DFT results

Calculations on zinc at the Σ5 (310)[001] symmetric tilt grain boundary in fcc copper (one solute atom per 0.81 nm²) with RPBE (remark: the same calculation in r2SCAN missed its lab check) yield a minimum segregation energy over all sites, relative to a substitutional site in bulk Cu (negative if bound) of -0.17 eV.